DFT results

Within transition-state theory on rev-vdW-DF2//r2SCAN+rVV10, the reaction O-H* + Hf(NMe2)4 → O-Hf(NMe2)3* + HNMe2 (Hf(NMe2)4 = tetrakis(dimethylamido)hafnium) at a full inhibitor layer of imidazole (bound by imidazole + OH* → C3H3N2* + H2O; 3.3 per nm²), less one molecule per cell, on amorphous HfO2 with 6.7×10¹⁴ OH/cm² (at a gas pressure of 10 Pa, in a 1.19 nm² simulation cell) (remark: not checked against measurements; from a constrained structure, not a true saddle; one patch of a glass that a learned potential made; with estimated vibrations) is found to have a log10 of the net rate per site in s⁻¹, ignoring competing reactions (150 °C) of 3.9, a log10 of the net rate per site in s⁻¹, ignoring competing reactions (250 °C) of 2.5 and a log10 of the net rate per site in s⁻¹, ignoring competing reactions (350 °C) of 1.2. Within transition-state theory on r2SCAN+rVV10, the reaction [C3H7O]* + Ru(tmm)(CO)3 → [C3H7O]Ru(tmm)(CO)2* + CO (Ru(tmm)(CO)3 = tricarbonyl(trimethylenemethane)ruthenium) at a full inhibitor layer of isopropanol (bound by iPrOH → C3H7O* + ½ H2; 5.0 per nm²), less one molecule per cell, on bare TiN(100) (1.78 nm² cell, gas at 10 Pa) (remark: not checked against measurements; from a constrained structure, not a true saddle; its electronic state is in doubt; other bonds change too; the final products' energy is unknown; with estimated vibrations) is found to have a log10 of the net rate per site in s⁻¹, ignoring competing reactions (150 °C) of -37.7, a log10 of the net rate per site in s⁻¹, ignoring competing reactions (250 °C) of -31.0 and a log10 of the net rate per site in s⁻¹, ignoring competing reactions (350 °C) of -26.4. The reaction [C7H5O2]* + Hf(NMe2)4 → NMe2* + [C7H5O2]Hf(NMe2)3 (Hf(NMe2)4 = tetrakis(dimethylamido)hafnium) at a full inhibitor layer of benzoic acid (bound by PhCOOH + NH2* → C7H5O2* + NH3; 4.3 per nm²) on amorphous Si3N4 film surface with NH2 and NH site densities of 4.3 and 4.3 nm⁻², respectively (at a gas pressure of 10 Pa, in a 1.16 nm² simulation cell) was studied in transition-state theory on HSE06-D3(BJ)//r2SCAN+rVV10 (remark: not checked against measurements; from a constrained structure, not a true saddle; its edge-sharing tetrahedra may be unusually reactive; one patch of a glass that a learned potential made; the final products' energy is unknown; the slab has a lower form; with estimated vibrations), where its log10 of the net rate per site in s⁻¹, ignoring competing reactions (150 °C) equals -117.9, its log10 of the net rate per site in s⁻¹, ignoring competing reactions (250 °C) equals -96.6 and its log10 of the net rate per site in s⁻¹, ignoring competing reactions (350 °C) equals -82.2. The reaction MoO2Cl2 → MoO2Cl* + Cl* at a full inhibitor layer of acetic acid (bound by AcOH → C2H3O2* + ½ H2; 5.2 per nm²) on clean distorted cubic-phase TaN(100) (at a gas pressure of 10 Pa, in a 1.54 nm² simulation cell) was studied in transition-state theory on optB88-vdW//r2SCAN+rVV10 (remark: not checked against measurements; no saddle was found; the adsorbed precursor is ionized, so this holds only at about one per cell; the ideal slab's distortion is peculiar to this cell; the product can fall back, so it assumes a further step that takes 1 s; the products lie above the transition state; with estimated vibrations), where its log10 of the net rate per site in s⁻¹, ignoring competing reactions (250 °C) equals -25.0, its log10 of the net rate per site in s⁻¹, ignoring competing reactions (400 °C) equals -22.8 and its log10 of the net rate per site in s⁻¹, ignoring competing reactions (550 °C) equals -21.4. Within transition-state theory on r2SCAN+rVV10, the reaction MoCl5 → MoCl4* + Cl* at a full inhibitor layer of phenylphosphonic acid (bound by PhPO3H2 → PC6H6O3* + ½ H2; 2.0 per nm²) on bare W(110) (1.48 nm² cell, gas at 10 Pa) (remark: not checked against measurements; from a constrained structure, not a true saddle; the adsorbed precursor is ionized, so this holds only at about one per cell; with estimated vibrations) is found to have a log10 of the net rate per site in s⁻¹, ignoring competing reactions (250 °C) of -12.5, a log10 of the net rate per site in s⁻¹, ignoring competing reactions (400 °C) of -7.2 and a log10 of the net rate per site in s⁻¹, ignoring competing reactions (550 °C) of -3.8. Within transition-state theory on optB88-vdW//r2SCAN+rVV10, the reaction Hf(NMe2)4 → C8H23HfN4* + H* (by C-H scission; Hf(NMe2)4 = tetrakis(dimethylamido)hafnium) at a full inhibitor layer of butanethiol (bound by BuSH → C4H9S* + ½ H2; 6.5 per nm²) on bare NiAl(110) surface (at a gas pressure of 10 Pa, in a 0.92 nm² simulation cell) (remark: not checked against measurements; a surface atom is drawn up, over an unknown barrier; crowded by its periodic images; from a constrained structure, not a true saddle; the final products' energy is unknown; the inhibitors move aside, over an unknown barrier; with estimated vibrations) is found to have a log10 of the net rate per site in s⁻¹, ignoring competing reactions (150 °C) of -77.1, a log10 of the net rate per site in s⁻¹, ignoring competing reactions (250 °C) of -63.7 and a log10 of the net rate per site in s⁻¹, ignoring competing reactions (350 °C) of -54.5. The reaction Hf(MeCp)2Me(OMe) → Hf(MeCp)2Me* + OMe* (Hf(MeCp)2Me(OMe) = methoxo(methyl)bis(methylcyclopentadienyl)hafnium) on clean C54-TiSi2(001) surface (at a gas pressure of 10 Pa, in a 1.57 nm² simulation cell) was studied in transition-state theory on optB88-vdW//r2SCAN+rVV10 (remark: r2SCAN+rVV10 missed its lab check on sticking probabilities; a lower, reacted state exists; other bonds change too; the product can fall back, so it assumes a further step that takes 1 s; the saddle may be that of another motion; the slab has a lower form), where its log10 of the net rate per site in s⁻¹, ignoring competing reactions (150 °C) equals 3.8, its log10 of the net rate per site in s⁻¹, ignoring competing reactions (250 °C) equals 2.6, its log10 of the net rate per site in s⁻¹, ignoring competing reactions (350 °C) equals -0.4 and its log10 of the net rate per site in s⁻¹, ignoring competing reactions (450 °C) equals -2.6. The reaction [C4H9S]* + MoCl5 → Cl* + [C4H9S]MoCl4 at a full inhibitor layer of butanethiol (bound by BuSH → C4H9S* + ½ H2; 5.0 per nm²) on Mo(110)-(2×1)-O (0.5 ML, threefold hollow sites) (at a gas pressure of 10 Pa, in a 1.82 nm² simulation cell) was studied in transition-state theory on r2SCAN+rVV10 (remark: not checked against measurements; an unconfirmed saddle; each molecule is taken to wait as the bound ion; the adsorbed precursor is ionized, so this holds only at about one per cell; the separated products may be too high; with estimated vibrations), where its log10 of the net rate per site in s⁻¹, ignoring competing reactions (250 °C) equals -0.5, its log10 of the net rate per site in s⁻¹, ignoring competing reactions (400 °C) equals 0.7 and its log10 of the net rate per site in s⁻¹, ignoring competing reactions (550 °C) equals 0.5.